Computed values

r²SCAN gives ZrNiPd (C2/m) a V/N of 16 Å3/atom. r²SCAN predicts that Zr5C4 (R-3m) has a V/N of 15 Å3/atom. r²SCAN+rVV10 gives NiSbTe3 (C2/m) a V/N of 27 Å3/atom. r²SCAN predicts that Ni2Pt3Ga3 (P6_3/mcm) has a V/N of 14 Å3/atom. r²SCAN gives YCo4In (F-43m) a V/N of 15 Å3/atom. r²SCAN predicts that Ag2CrZr2S6 (P2/c) has a V/N of 20 Å3/atom. r²SCAN gives NaAgUS3 (P2_1/m) a V/N of 24 Å3/atom. r²SCAN+rVV10 gives HfVAt6 (P-31m) a V/N of 40 Å3/atom.